Q: What does rev-vdW-DF2 give for BaCa3Ir2Ag2N2 in Fmmm?
A: The average DOS within approximately ±0.4 eV of the Fermi level is 0.385 states/eV per atom.

Task: estimate the DFT (PBEsol) result for Cd3HgSb4AsP3 in Cm.
Answer: average DOS within approximately ±0.4 eV of the Fermi level 0.372 states/eV per atom, Voigt–Reuss–Hill shear modulus 16.30 GPa, E_Hill 43.60 GPa, highest phonon frequency at q = 0 for the cell used in the calculation 249.2 cm-1, mixing energy relative to Cd3HgSb4As4 and Cd3HgSb4P4 in the R3m structure 2.837 meV atom⁻¹ and polycrystalline Poisson's ratio ν (Hill average) 0.338

Task: estimate the DFT (PBEsol) result for HfSc3Ta4Ga4 in I4mm.
Answer: average DOS within approximately ±0.4 eV of the Fermi level 0.761 states/eV per atom

Q: What does hybrid DFT (HSE06) give for Fe2Bi2O7 in C2/m?
A: The average DOS within approximately ±0.4 eV of the Fermi level is 0.163 states/eV per atom, the spin polarization near E_F is -30.39 % and the largest local magnetic moment (spin contribution) is 3.856 μB.

Q: What does AM05 give for Mo3W in Pm-3n?
A: The average DOS within approximately ±0.4 eV of the Fermi level is 0.629 states/eV per atom.

Task: estimate the DFT-LDA result for V3CrSe8 in P-3m1.
Answer: average DOS within approximately ±0.4 eV of the Fermi level 0.765 states/eV per atom, spin polarization near E_F -6.86 % and largest local magnetic moment (spin contribution) 2.157 μB

Q: What does HLE17 give for HfTi3S3Se5 in P3m1?
A: The average DOS within approximately ±0.4 eV of the Fermi level is 0.331 states/eV per atom.

Q: What does hybrid DFT (HSE06) give for VIr in C2/m?
A: The average DOS within approximately ±0.4 eV of the Fermi level is 0.779 states/eV per atom.

Task: estimate the hybrid DFT (HSE06) result for V2ReCuAs2 in Imma.
Answer: average DOS within approximately ±0.4 eV of the Fermi level 0.356 states/eV per atom and highest phonon frequency at q = 0 for the cell used in the calculation 337.2 cm-1

Q: What does DFT (PBEsol) give for TaPd2Al in P4/mmm?
A: The average DOS within approximately ±0.4 eV of the Fermi level is 0.596 states/eV per atom and the highest phonon frequency at q = 0 for the cell used in the calculation is 337.3 cm-1.

Q: What does hybrid DFT (HSE06) give for Ta4CoSi in I422?
A: The average DOS within approximately ±0.4 eV of the Fermi level is 0.638 states/eV per atom.

Task: estimate the rev-vdW-DF2 result for Co3Al in I4/mmm.
Answer: average DOS within approximately ±0.4 eV of the Fermi level 1.198 states/eV per atom, spin polarization near E_F -63.46 % and largest local magnetic moment (spin contribution) 1.616 μB

Q: What does r2SCAN+rVV10 give for CuPt3Al8 in Pm-3m?
A: The average DOS within approximately ±0.4 eV of the Fermi level is 0.360 states/eV per atom.

Task: estimate the DFT-LDA result for MnAlSi in P4/nmm.
Answer: average DOS within approximately ±0.4 eV of the Fermi level 0.623 states/eV per atom, spin polarization near E_F -39.65 % and largest local magnetic moment (spin contribution) 1.666 μB

Task: estimate the hybrid DFT (HSE06) result for AuAgIn4 in P4/mmm.
Answer: average DOS within approximately ±0.4 eV of the Fermi level 0.299 states/eV per atom

Task: estimate the hybrid DFT (HSE06) result for MoW2Co in Ama2.
Answer: average DOS within approximately ±0.4 eV of the Fermi level 0.507 states/eV per atom, spin polarization near E_F -5.18 %, largest local magnetic moment (spin contribution) 2.186 μB and mixing energy relative to Mo3Co and W3Co in the Pm-3n structure -6.38 meV atom⁻¹